Calculated properties

compound	symmetry	functional	static dielectric constant κ	expt.
PbSb2O6-type CaSb2O6	P-31m, trigonal	r²SCAN+rVV10	8.8	-
LiInW2O8	C2/c	r²SCAN	14.7	-
Hf2Cl7	C2, monoclinic	r²SCAN+rVV10	6.4	-
TaOI2	C2/m, monoclinic	r²SCAN+rVV10	20.1	-
RbZrCl5	C2/m, monoclinic	r²SCAN+rVV10	23.4	-
RbSbF6	R-3	r²SCAN	4.9	-
Cs3LuGe3O9	Cmcm	r²SCAN	9.3	-
WO3	Cmcm	r²SCAN+rVV10	74.2	WO3 (P21/c): static permittivity = 300